{"formula": "non-polar orthorhombic (Pbcn) HfO2 with Si on 6.25% of the cation sites", "case": "clamped to the polar phase's (111) plane at +3% biaxial strain, in its own lowest orientation, one quasi-random Hf30Si2O64 cell", "xc": "r2SCAN+rVV10", "remark": "not checked against measurements", "shortest pseudocubic lattice parameter [Å]": 4.959, "bpc (apc ≤ bpc ≤ cpc) [Å]": 5.141, "pseudocubic long-axis length [Å]": 5.551}
{"formula": "Sc-doped tetragonal (P42/nmc) Hf₀.₅Zr₀.₅O₂ with Sc on 18.8% of cation sites and compensating vacancies on 4.69% of O sites", "case": "fully relaxed Hf₁₃Zr₁₃Sc₆O₆₁ supercell, one special quasi-random structure", "xc": "hybrid DFT (HSE06)", "remark": "not checked against measurements; the tetragonal cell is distorted, and is tetragonal only on average; nearer to cubic than to tetragonal", "shortest pseudocubic lattice parameter [Å]": 5.082, "bpc (apc ≤ bpc ≤ cpc) [Å]": 5.086, "pseudocubic long-axis length [Å]": 5.092}
{"formula": "monoclinic (P21/c) Hf0.5Zr0.5O2 with Ga on 18.8% of the cation sites and compensating vacancies on 4.69% of the O sites", "case": "stress-free, one quasi-random Hf13Zr13Ga6O61 cell", "xc": "r2SCAN+rVV10", "remark": "not checked against measurements", "shortest pseudocubic lattice parameter [Å]": 5.093, "bpc (apc ≤ bpc ≤ cpc) [Å]": 5.123, "pseudocubic long-axis length [Å]": 5.275}
{"formula": "aluminum-doped HfO₂, monoclinic P21/c polymorph, 12.5% cation-site substitution, 3.12% of O sites vacant as compensation", "case": "Hf₂₈Al₄O₆₂ SQS supercell, one configuration, matched to the polar phase's (111) plane at +2% biaxial strain, own lowest-energy orientation", "xc": "DFT (r2SCAN)", "remark": "not checked against measurements; the monoclinic phase is strongly distorted", "shortest pseudocubic lattice parameter [Å]": 5.065, "bpc (apc ≤ bpc ≤ cpc) [Å]": 5.152, "pseudocubic long-axis length [Å]": 5.451}
{"formula": "tetragonal (P42/nmc) ZrO2 with Sr on 3.12% of the cation sites and W on 3.12% of the cation sites", "case": "stress-free, one quasi-random Zr30SrWO64 cell", "xc": "DFT (LDA)", "remark": "not checked against measurements", "shortest pseudocubic lattice parameter [Å]": 5.044, "bpc (apc ≤ bpc ≤ cpc) [Å]": 5.061, "pseudocubic long-axis length [Å]": 5.118}
{"formula": "non-polar orthorhombic HfO₂ (space group Pbcn) doped with 6.25 cat.% Ce", "case": "fully relaxed Hf₃₀Ce₂O₆₄ supercell, one special quasi-random structure", "xc": "DFT (LDA)", "shortest pseudocubic lattice parameter [Å]": 4.934, "bpc (apc ≤ bpc ≤ cpc) [Å]": 5.151, "pseudocubic long-axis length [Å]": 5.606}
{"formula": "calcium and molybdenum co-doped ZrO₂, antipolar orthorhombic phase (Pbca), at 3.12% and 3.12% of cation sites, respectively", "case": "fully relaxed Zr₃₀CaMoO₆₄ supercell, one special quasi-random structure", "xc": "r2SCAN+rVV10", "remark": "not checked against measurements", "shortest pseudocubic lattice parameter [Å]": 5.034, "bpc (apc ≤ bpc ≤ cpc) [Å]": 5.088, "pseudocubic long-axis length [Å]": 5.260}
{"formula": "Sr-doped tetragonal (P42/nmc) ZrO₂ with Sr on 3.12% of cation sites and compensating vacancies on 1.56% of O sites", "case": "Zr₃₁SrO₆₃ SQS supercell, one configuration, matched to the polar phase's (111) plane at +3% biaxial strain, own lowest-energy orientation", "xc": "DFT (r2SCAN)", "remark": "not checked against measurements; the tetragonal cell is distorted, and is tetragonal only on average", "shortest pseudocubic lattice parameter [Å]": 5.174, "bpc (apc ≤ bpc ≤ cpc) [Å]": 5.191, "pseudocubic long-axis length [Å]": 5.265}
{"formula": "tetragonal (P42/nmc) ZrO2 with Al on 6.25% of the cation sites and F on 3.12% of the anion sites", "case": "stress-free, one quasi-random Zr30Al2O62F2 cell", "xc": "r2SCAN+rVV10", "remark": "not checked against measurements", "shortest pseudocubic lattice parameter [Å]": 5.067, "bpc (apc ≤ bpc ≤ cpc) [Å]": 5.071, "pseudocubic long-axis length [Å]": 5.209}
{"formula": "monoclinic (P21/c) HfO2 with uncompensated vacancies on 3.12% of the O sites", "case": "stress-free, Hf32O62 cell", "xc": "r2SCAN+rVV10", "remark": "not checked against measurements", "shortest pseudocubic lattice parameter [Å]": 5.085, "bpc (apc ≤ bpc ≤ cpc) [Å]": 5.181, "pseudocubic long-axis length [Å]": 5.250}
{"formula": "tetragonal (P42/nmc) Hf0.5Zr0.5O2 with Y on 6.25% of the cation sites and Ta on 6.25% of the cation sites", "case": "stress-free, one quasi-random Hf14Zr14Y2Ta2O64 cell", "xc": "hybrid DFT (HSE06)", "remark": "not checked against measurements; the tetragonal cell is distorted, and is tetragonal only on average", "shortest pseudocubic lattice parameter [Å]": 5.087, "bpc (apc ≤ bpc ≤ cpc) [Å]": 5.087, "pseudocubic long-axis length [Å]": 5.239}
{"formula": "Ta/N co-substituted tetragonal Hf₀.₅Zr₀.₅O₂ of space group P42/nmc, with Ta on 6.25% of cation sites and N on 3.12% of anion sites", "case": "fully relaxed Hf₁₅Zr₁₅Ta₂O₆₂N₂ supercell, one special quasi-random structure", "xc": "r2SCAN+rVV10", "remark": "not checked against measurements", "shortest pseudocubic lattice parameter [Å]": 5.064, "bpc (apc ≤ bpc ≤ cpc) [Å]": 5.067, "pseudocubic long-axis length [Å]": 5.207}
{"formula": "tetragonal (P42/nmc) HfO2 with Bi on 12.5% of the cation sites and compensating vacancies on 3.12% of the O sites", "case": "stress-free, one quasi-random Hf28Bi4O62 cell", "xc": "DFT (r2SCAN)", "remark": "not checked against measurements; the tetragonal cell is distorted, and is tetragonal only on average", "shortest pseudocubic lattice parameter [Å]": 5.123, "bpc (apc ≤ bpc ≤ cpc) [Å]": 5.126, "pseudocubic long-axis length [Å]": 5.220}
{"formula": "monoclinic (P21/c) Hf0.5Zr0.5O2 with Ce on 9.38% of the cation sites", "case": "stress-free, one quasi-random Zr15Hf14Ce3O64 cell", "xc": "hybrid DFT (HSE06)", "remark": "not checked against measurements", "shortest pseudocubic lattice parameter [Å]": 5.183, "bpc (apc ≤ bpc ≤ cpc) [Å]": 5.205, "pseudocubic long-axis length [Å]": 5.359}
{"formula": "tetragonal (P42/nmc) ZrO2 with La on 3.12% of the cation sites, Gd on 3.12% of the cation sites and compensating vacancies on 1.56% of the O sites", "case": "stress-free, one quasi-random Zr30LaGdO63 cell", "xc": "DFT (LDA)", "remark": "not checked against measurements", "shortest pseudocubic lattice parameter [Å]": 5.058, "bpc (apc ≤ bpc ≤ cpc) [Å]": 5.063, "pseudocubic long-axis length [Å]": 5.122}
{"formula": "antipolar orthorhombic (Pbca) HfO2 with Ba on 3.12% of the cation sites and compensating vacancies on 1.56% of the O sites", "case": "clamped to the polar phase's (111) plane at -2% biaxial strain, in its own lowest orientation, one quasi-random Hf31BaO63 cell", "xc": "DFT (LDA)", "remark": "not checked against measurements", "shortest pseudocubic lattice parameter [Å]": 4.925, "bpc (apc ≤ bpc ≤ cpc) [Å]": 5.000, "pseudocubic long-axis length [Å]": 5.159}
{"formula": "zirconium-substituted P21/c HfO₂ (50% of cation sites) with the dopants filling adjacent cation planes in turn, the planes stacked along the polar phase's b axis", "case": "unstrained Hf₁₆Zr₁₆O₆₄ supercell", "xc": "r2SCAN+rVV10", "shortest pseudocubic lattice parameter [Å]": 5.110, "bpc (apc ≤ bpc ≤ cpc) [Å]": 5.208, "pseudocubic long-axis length [Å]": 5.275}
{"formula": "ZrO₂:Gd,Si (P21/c monoclinic), Gd on 6.25% and Si on 3.12% of cation sites, compensating vacancies on 1.56% of O sites", "case": "fully relaxed Zr₂₉Gd₂SiO₆₃ supercell, one special quasi-random structure", "xc": "DFT (LDA)", "remark": "not checked against measurements", "shortest pseudocubic lattice parameter [Å]": 5.112, "bpc (apc ≤ bpc ≤ cpc) [Å]": 5.173, "pseudocubic long-axis length [Å]": 5.285}
{"formula": "Sc-doped polar orthorhombic ZrO₂ (Pca2₁) with Sc on 6.25% of cation sites and charge-compensating vacancies on 1.56% of O sites", "case": "Zr₃₀Sc₂O₆₃ SQS supercell, one configuration, matched to the polar phase's (111) plane at 0% biaxial strain, own lowest-energy orientation", "xc": "r2SCAN+rVV10", "remark": "not checked against measurements", "shortest pseudocubic lattice parameter [Å]": 5.065, "bpc (apc ≤ bpc ≤ cpc) [Å]": 5.093, "pseudocubic long-axis length [Å]": 5.258}
{"formula": "Y-doped tetragonal (P42/nmc) Hf₀.₅Zr₀.₅O₂ with Y on 6.25% of cation sites and compensating vacancies on 1.56% of O sites", "case": "Hf₁₅Zr₁₅Y₂O₆₃ SQS supercell, one configuration, matched to the polar phase's (001) plane at +2% biaxial strain, own lowest-energy orientation", "xc": "DFT (r2SCAN)", "remark": "not checked against measurements; the tetragonal cell is distorted, and is tetragonal only on average", "shortest pseudocubic lattice parameter [Å]": 5.168, "bpc (apc ≤ bpc ≤ cpc) [Å]": 5.170, "pseudocubic long-axis length [Å]": 5.384}
{"formula": "Pb-doped tetragonal (P42/nmc) HfO₂ with Pb on 6.25% of cation sites and compensating vacancies on 3.12% of O sites", "case": "fully relaxed Hf₃₀Pb₂O₆₂ supercell, one special quasi-random structure", "xc": "DFT (LDA)", "remark": "not checked against measurements; the tetragonal cell is distorted, and is tetragonal only on average", "shortest pseudocubic lattice parameter [Å]": 5.056, "bpc (apc ≤ bpc ≤ cpc) [Å]": 5.064, "pseudocubic long-axis length [Å]": 5.105}
{"formula": "polar orthorhombic (Pca21) ZrO2 with Ce on 6.25% of the cation sites", "case": "clamped to the polar phase's (001) plane at 0% biaxial strain, in its own lowest orientation, one quasi-random Zr30Ce2O64 cell", "xc": "DFT (r2SCAN)", "remark": "not checked against measurements", "shortest pseudocubic lattice parameter [Å]": 5.098, "bpc (apc ≤ bpc ≤ cpc) [Å]": 5.125, "pseudocubic long-axis length [Å]": 5.305}
{"formula": "antipolar Pbca-Hf₀.₅Zr₀.₅O₂ with 3.12% of the host cations replaced by magnesium and 1.56% of the oxygen sites left vacant to compensate", "case": "Zr₁₆Hf₁₅MgO₆₃ SQS supercell, one configuration, matched to the polar phase's (111) plane at -1% biaxial strain, own lowest-energy orientation", "xc": "DFT-PBEsol", "remark": "not checked against measurements", "shortest pseudocubic lattice parameter [Å]": 4.998, "bpc (apc ≤ bpc ≤ cpc) [Å]": 5.052, "pseudocubic long-axis length [Å]": 5.216}
{"formula": "Al-doped tetragonal (P42/nmc) ZrO₂ with Al on 6.25% of cation sites and compensating vacancies on 1.56% of O sites", "case": "Zr₃₀Al₂O₆₃ SQS supercell, one configuration, matched to the polar phase's (111) plane at -2% biaxial strain, own lowest-energy orientation", "xc": "DFT-PBEsol", "remark": "not checked against measurements", "shortest pseudocubic lattice parameter [Å]": 5.046, "bpc (apc ≤ bpc ≤ cpc) [Å]": 5.054, "pseudocubic long-axis length [Å]": 5.192}
{"formula": "HfO₂:Gd,Ti (P21/c monoclinic), Gd on 6.25% and Ti on 3.12% of cation sites, compensating vacancies on 1.56% of O sites", "case": "fully relaxed Hf₂₉Gd₂TiO₆₃ supercell, one special quasi-random structure", "xc": "DFT (LDA)", "remark": "not checked against measurements", "shortest pseudocubic lattice parameter [Å]": 5.080, "bpc (apc ≤ bpc ≤ cpc) [Å]": 5.150, "pseudocubic long-axis length [Å]": 5.225}
{"formula": "Ca-doped tetragonal (P42/nmc) ZrO₂ with Ca on 3.12% of cation sites and compensating vacancies on 1.56% of O sites", "case": "Zr₃₁CaO₆₃ SQS supercell, one configuration, matched to the polar phase's (111) plane at +3% biaxial strain, own lowest-energy orientation", "xc": "r2SCAN+rVV10", "remark": "not checked against measurements; the tetragonal cell is distorted, and is tetragonal only on average", "shortest pseudocubic lattice parameter [Å]": 5.142, "bpc (apc ≤ bpc ≤ cpc) [Å]": 5.151, "pseudocubic long-axis length [Å]": 5.266}
{"formula": "HfO₂:Ti (6.25 cat%) in the monoclinic P21/c phase", "case": "Hf₃₀Ti₂O₆₄ SQS supercell, one configuration, matched to the polar phase's (111) plane at +3% biaxial strain, own lowest-energy orientation", "xc": "r2SCAN+rVV10", "remark": "not checked against measurements", "shortest pseudocubic lattice parameter [Å]": 4.940, "bpc (apc ≤ bpc ≤ cpc) [Å]": 5.115, "pseudocubic long-axis length [Å]": 5.300}
{"formula": "antipolar orthorhombic (Pbca) HfO2 with Ca on 3.12% of the cation sites and compensating vacancies on 1.56% of the O sites", "case": "clamped to the polar phase's (111) plane at 0% biaxial strain, in its own lowest orientation, one quasi-random Hf31CaO63 cell", "xc": "DFT (LDA)", "remark": "not checked against measurements", "shortest pseudocubic lattice parameter [Å]": 4.965, "bpc (apc ≤ bpc ≤ cpc) [Å]": 5.021, "pseudocubic long-axis length [Å]": 5.188}
{"formula": "strontium-doped HfO₂, monoclinic P21/c polymorph, 3.12% cation-site substitution, 1.56% of O sites vacant as compensation", "case": "Hf₃₁SrO₆₃ SQS supercell, one configuration, matched to the polar phase's (111) plane at +3% biaxial strain, own lowest-energy orientation", "xc": "DFT-PBEsol", "remark": "not checked against measurements", "shortest pseudocubic lattice parameter [Å]": 4.966, "bpc (apc ≤ bpc ≤ cpc) [Å]": 5.142, "pseudocubic long-axis length [Å]": 5.329}
{"formula": "vacancy-compensated antipolar Pbca-ZrO₂ (6.25 cation% Y, 3.12 cation% Ti, 1.56% of O sites vacant)", "case": "fully relaxed Zr₂₉Y₂TiO₆₃ supercell, one special quasi-random structure", "xc": "r2SCAN+rVV10", "remark": "not checked against measurements", "shortest pseudocubic lattice parameter [Å]": 5.057, "bpc (apc ≤ bpc ≤ cpc) [Å]": 5.084, "pseudocubic long-axis length [Å]": 5.266}
{"formula": "HfO₂, polar orthorhombic phase (Pca21)", "case": "on a (001) polar-phase template at +1% epitaxial strain, each phase in its own minimum-energy orientation", "xc": "DFT-PBEsol", "remark": "not checked against measurements", "shortest pseudocubic lattice parameter [Å]": 4.990, "bpc (apc ≤ bpc ≤ cpc) [Å]": 5.068, "pseudocubic long-axis length [Å]": 5.281}
{"formula": "antipolar Pbca-Hf₀.₅Zr₀.₅O₂ with 6.25% of the host cations replaced by magnesium and 3.12% of the oxygen sites left vacant to compensate", "case": "fully relaxed Hf₁₅Zr₁₅Mg₂O₆₂ supercell, one special quasi-random structure", "xc": "DFT (LDA)", "remark": "not checked against measurements", "shortest pseudocubic lattice parameter [Å]": 4.973, "bpc (apc ≤ bpc ≤ cpc) [Å]": 5.042, "pseudocubic long-axis length [Å]": 5.151}